{"compound": "baddeleyite-type hafnium(IV) oxide", "system": "substitutional Cr on the Hf site, charge -1, spin 3/2, about C1 symmetry, nucleus: Cr with 6 O at 1.92 to 2.23 Å, part of the defect and with the most spin", "method": "DD-PBE0 on HSE06 geometries", "Voronoi spin population of the atom [electrons]": 2.882}
{"compound": "monoclinic (P21/c) ZrO2 with La on 12.5% of the cation sites and compensating vacancies on 3.12% of the O sites, with the dopants clustered on neighbouring sites", "system": "variable-cell relaxation to zero stress, Zr₂₈La₄O₆₂ supercell", "method": "HSE06", "remark": "not checked against measurements; a more distorted form of the stress-free monoclinic phase is lower", "calculated band gap (counting any defect levels) [eV]": 5.4}
{"compound": "BaMg₂Ge₂", "space_group": "I4/mmm, #139", "system": "r2SCAN-relaxed structure", "method": "r2SCAN with spin–orbit coupling + Boltzmann transport with a constant mean free path", "remark": "not checked against measurements", "relative resistivity change in a transverse magnetic field (orbital effect, averaged over three axes, B times mean free path of 100 T nm) [%]": 2.9, "relative resistivity change in a transverse magnetic field (orbital effect, averaged over three axes, B times mean free path of 1000 T nm) [%]": 110, "longitudinal orbital MR (three-axis average, field × mean free path = 100 T nm) [%]": 0.86, "longitudinal orbital MR (three-axis average, field × mean free path = 1000 T nm) [%]": 7.4}
{"compound": "AlB2-type NbB2", "space_group": "P6/mmm", "method": "rev-vdW-DF2", "maximum phonon frequency without non-analytical term correction (NAC) [cm⁻¹]": 791, "E_ZPE [eV per atom]": 0.087, "S_vib at 298 K per mole of formula units [J/(mol K)]": 40.2}
{"compound": "zinc-blende gallium monophosphide", "system": "P vacancy, spin-1/2 center with charge -2 and roughly C2 symmetry", "method": "HSE06", "remark": "this charge is never the stable one", "total net spin on gallium atoms [electrons]": 0.62, "total net spin on phosphorus atoms [electrons]": 0.38}
{"compound": "near-interface oxygen vacancy in a-HfO₂/a-SiO₂", "system": "at a depth of 3.1 Å in amorphous SiO₂ from interface 1, 2-fold coordinated by Si", "method": "HSE06", "remark": "one site in one model", "total spin moment in charge state +1 [μ_B]": 1, "d_min(Si–Si) across the vacancy, q = +1 [Å]": 4.35, "Hirshfeld spin on the main spin-bearing atom, Si, q = +1 [μ_B]": 0.67}
{"compound": "gaseous Si(iPr)F2⁻", "system": "singlet, anion of: difluoro(isopropyl)silicon", "method": "ωB97X-D3(BJ)", "centre-to-ligand Si–C distance [Å]": 1.952, "centre-to-ligand Si–F distance [Å]": 1.690, "C–Si–F angle [degrees]": 96, "θ_F-Si-F [degrees]": 98}
{"compound": "InGaZnO₄ in the amorphous state", "system": "O vacancy (charge +1; the missing O was bonded to 2 In and 2 Zn; nearest metals Zn at 1.9 Å, In at 2.1 Å, In at 2.4 Å, Ga at 3.0 Å and Zn at 3.4 Å)", "method": "LAK on r2SCAN geometries", "remark": "not checked against measurements; a learned potential made the glass; it may ionize in a larger cell; this form is never the stable one in HSE06", "square root of the second central moment of the full EPR spectrum due to In, Ga and H hyperfine interactions [mT]": 185.7, "overall ESR hyperfine broadening from In, Ga and H nuclei (standard deviation σ, single dominant nucleus excluded) [mT]": 17.6, "spin PR (fraction of the ~170-atom supercell)": 0.060}
{"compound": "Si• with Ge, O and Si back bonds near the interface of HfO₂/SiO₂ on Si₀.₇₅Ge₀.₂₅(001) coherently strained to Si", "system": "0.6 Å into the Si0.75Ge0.25 from interface 1, the upper (001) face of Si0.75Ge0.25 against SiO2, total charge 0, reaction: Si-H → bare Si + H on a nearby anion", "method": "RPBE", "remark": "one path at one site in one model; the same calculation in HSE06 missed its lab check", "barrier for the forward reaction [eV]": 3.08}
{"compound": "single platinum adatom on suspended monolayer GaSe without defects", "method": "HSE06+rVV10 on r2SCAN+rVV10 geometries", "remark": "not checked against measurements; a trap on the path costs more to leave", "barrier to cross the sheet from its landing position [eV]": 0.59}
{"compound": "(001)-oriented silicon with an otherwise bare 2×1 surface and rebonded SB step edges", "system": "reaction Cl* + H* → HCl(g) (recombinative desorption) at the two atoms of the upper terrace's last dimer (Si-Cl and Si-H), A = 4.73 nm² per surface cell", "method": "r2SCAN+rVV10", "remark": "this method missed its lab check on barriers; a lower path may exist; no saddle was found; other bonds change too; the steps were kept buckled, though a level form with spins is lower in some methods", "activation energy [eV]": 2.80, "overall reaction barrier, maximum energy rise from any state to a subsequent state, including product desorption [eV]": 2.80}
{"compound": "regular Si-Si bond with added 2 H near the interface of Si4O5N2 on Si(001)", "system": "1.0 Å from interface 1 on the Si side", "method": "r²SCAN", "remark": "one site in one model; one charge is only metastable; the same calculation in HSE06 missed its lab check", "+2/0 CTL with respect to the VBM of Si [eV]": -0.25}
{"compound": "bare Mo(110) vs. a-SiO₂ (4.1 OH/nm²)", "system": "initial uptake of HfCl4 after the inhibitor ethanol (100 Pa; a layer with a one-molecule gap in each cell wherever it stays), precursor supplied at 10 Pa", "method": "transition-state theory on r2SCAN+rVV10 (no better than guessing on published processes)", "remark": "this method missed its lab check on sticking probabilities; first steps on ideal surfaces, not a film's selectivity; one patch of a glass that a learned potential made; the limits are for a further step that takes 1 s or no time; the slab has a lower form; this approach missed its lab check on selectivity; uptake on Mo(110) is rough", "lower limit of log_10[R_uptake(Mo(110))/R_uptake(SiO₂)] at 250 °C": -8.8, "lower limit of log_10[R_uptake(Mo(110))/R_uptake(SiO₂)] at 350 °C": -10.1, "maximum log10 ratio of uptake rates, Mo(110) over SiO₂, at 250 °C (upper bound)": -5.9, "maximum log10 ratio of uptake rates, Mo(110) over SiO₂, at 350 °C (upper bound)": -5.5}
{"compound": "gaseous WPhCl5", "system": "name: pentachloro(phenyl)tungsten", "method": "PBE0-D3(BJ)//ωB97X-D3(BJ)", "remark": "not checked against measurements", "IE_v [eV]": 8.99, "adiabatic ionisation potential (AIP) [eV]": 8.53, "EA_vert [eV]": 3.62, "AEA [eV]": 3.86, "E(neutral) − E(anion) at the anion's equilibrium geometry [eV]": 4.00}
{"compound": "4H-carborundum", "system": "substitutional Mo on the Si site, 4H, Si(k) site, q = +2, defect concentration 1×10²⁰ cm⁻³, free-carrier scattering neglected", "method": "HSE06 (partly with r2SCAN force constants) + T-matrix and Boltzmann transport", "remark": "the same calculation in r2SCAN missed its lab check on dopants that give free carriers; from a small supercell, whose images affect the defect strongly", "average inverse relaxation time for phonon-defect scattering at 2 THz (mass term only) [ns⁻¹]": 0.50, "average inverse relaxation time for phonon-defect scattering at 3 THz (mass term only) [ns⁻¹]": 3.5, "average inverse relaxation time for phonon-defect scattering at 4 THz (mass term only) [ns⁻¹]": 19, "average inverse relaxation time for phonon-defect scattering at 6 THz (mass term only) [ns⁻¹]": 320, "average inverse relaxation time for phonon-defect scattering at 8 THz (mass term only) [ns⁻¹]": 91, "average inverse relaxation time for phonon-defect scattering at 12 THz (mass term only) [ns⁻¹]": 60}
{"compound": "tetragonal P42/nmc HfO₂ with Ca substituting 3.12% of the cation sites and charge-compensating vacancies on 1.56% of the O sites", "system": "lattice-matched to the polar phase's (111) plane under 0% biaxial strain, own minimum-energy orientation, cation disorder from a single Hf₃₁CaO₆₃ SQS", "method": "r2SCAN+rVV10", "remark": "not checked against measurements; the tetragonal cell is distorted, and is tetragonal only on average", "shortest pseudocubic lattice parameter [Å]": 5.065, "second-longest pseudocubic lattice parameter [Å]": 5.079, "max(a_pc, b_pc, c_pc) [Å]": 5.165}